IrNiSi4 [R-3m] | LDA (remark: doubtful: it includes the strain energy of another functional's geometry) | formation enthalpy -0.49 eV/atom